Computed values

Formula  Space group  Case  Theory  Remark  Result
tetragonal Fe$_8$Ga  I4/mmm  -  r²SCAN+DMFT at 600 K with a fixed double counting, paramagnetic, with an assumed rate for phonons  -  paramagnet's resistivity at 600 K by DMFT 104 μΩ cm; paramagnet's Seebeck coefficient at 600 K by DMFT -7 μV/K
tetragonal MnCoGa  I4mm  j: 0.3, double counting: fixed, bands: r2scan, kelvin: 600  r²SCAN+DMFT at 600 K with J = 0.3 eV and a fixed double counting, paramagnetic, with an assumed rate for phonons  with mostly assumed scattering  paramagnet's resistivity at 600 K by DMFT 65 μΩ cm
ε-Fe$_3$Ge  -  j: 1.4, double counting: fixed, bands: r2scan, kelvin: 600  r²SCAN+DMFT at 600 K with J = 1.4 eV and a fixed double counting, paramagnetic, with an assumed rate for phonons  -  paramagnet's resistivity at 600 K by DMFT 177 μΩ cm; paramagnet's Seebeck coefficient at 600 K by DMFT -6.1 μV/K
Fe2Co3Al  P-3m1  j: 0.6, double counting: fixed, bands: r2scan, kelvin: 600  r²SCAN+DMFT at 600 K with J = 0.6 eV and a fixed double counting, paramagnetic, with an assumed rate for phonons  -  paramagnet's resistivity at 600 K by DMFT 124 μΩ cm; paramagnet's Seebeck coefficient at 600 K by DMFT -13 μV/K
monoclinic Fe$_3$Ga$_4$  C2/m  -  r²SCAN+DMFT at 600 K with a fixed double counting, paramagnetic, with an assumed rate for phonons  -  paramagnet's resistivity at 600 K by DMFT 205 μΩ cm; paramagnet's Seebeck coefficient at 600 K by DMFT -3 μV/K
monoclinic Fe$_5$B$_2$  C2/c  u: 6.6, double counting: fixed, bands: r2scan, kelvin: 600  r²SCAN+DMFT at 600 K with U = 6.6 eV and a fixed double counting, paramagnetic, with an assumed rate for phonons  -  paramagnet's resistivity at 600 K by DMFT 95 μΩ cm
Mn3SnH  Pm-3m  -  r²SCAN+DMFT at 600 K with a fixed double counting, paramagnetic, with an assumed rate for phonons  -  paramagnet's resistivity at 600 K by DMFT 243 μΩ cm
monoclinic RbMn$_2$Se$_4$  P2/m  double counting: following, bands: r2scan, kelvin: 600  r²SCAN+DMFT at 600 K, paramagnetic, with an assumed rate for phonons  -  paramagnet's resistivity at 600 K by DMFT 639 μΩ cm; paramagnet's Seebeck coefficient at 600 K by DMFT -31.8 μV/K